Li2ZnF4 (space group P4122, #91) by r2SCAN -> net magnetization 0.00 Bohr magnetons per atom
SiO2: α-quartz with 1 B, 2 O and 1 H added, structure ba5444 by PBEsol -> energy relative to the starting structure -13.32 eV